DFT results

[DFT-r2SCAN] Mg2Cs3H7 [P21/m]: E_f = -0.34 eV/atom